First-principles data

compound & space group & functional & remark & formation energy [eV per atom] \\
\hline
Pb$_2$AlTaO$_6$ & No. 225 & DFT-r2SCAN & - & -2.4 \\
Zr$_2$N$_2$O & No. 139 & DFT-PBEsol & - & -2.2 \\
ScZrRuRh & No. 99 & RPA@r2SCAN & - & -0.8 \\
NbMoCu6 & P4/mmm & DFT-HSE06 & - & 0.3 \\
BaSrAu2 & P4/mmm & DFT-PBEsol & - & -0.7 \\
Sc$_2$ZrN$_3$ & No. 71 & DFT (LDA) & - & -2.4 \\
Ni$_4$InAl$_3$ & No. 123 & OFR2 & doubtful: it includes the strain energy of another functional's geometry & -0.5 \\
PdPtAg$_{10}$ & No. 12 & optB88-vdW & doubtful: it includes the strain energy of another functional's geometry & 0.0 \\
MnNi$_4$ & No. 87 & DFT-HSE06 & doubtful: it relaxed to a cell whose proportions differ from the given one's by over 8% & -0.2 \\
Hf5TiSn2 & I4/mmm & r2SCAN+SOC & - & -0.3 \\
BaBi$_2$O$_4$ & No. 63 & DFT-HSE06 & - & -1.5 \\
La2YScO6 & R3 & SevenNet-0 (machine-learned potential) & - & -3.5 \\
KScO$_2$ & No. 194 & DFT-PBEsol & - & -2.8 \\
Zr$_2$CoNi & No. 11 & DFT-r2SCAN & - & -0.3 \\
Ca$_3$ZnO & No. 221 & rMS-RPBEl & - & -1.1 \\
TiIr & Cmcm & MS-B86bl & doubtful: it includes the strain energy of another functional's geometry & -0.9 \\